Compound & Space group & Functional & Bulk modulus [GPa] \\
\hline
Ni6ZnSb & P-6m2 & r2SCAN & 188 \\